MnTi$_{4}$ in I4/m
functional: PBEsol
remark: without LO-TO splitting
highest phonon wavenumber at q = 0 (without LO–TO splitting): 282 cm⁻¹

Ni$_{4}$Ge in P-1, at the lattice parameters of Pd$_{4}$Ge
functional: HSE06
calculated electronic band gap: 0.00 eV

AlRh$_{2}$Nd$_{2}$ in Immm, at p = 5 GPa
functional: CHGNet 0.3.0 (machine-learned potential)
atomic volume: 20.5 Å³/atom

A15 RuCr$_{3}$ in Pm-3n
functional: PBEsol
atomic volume: 12.0 Å³/atom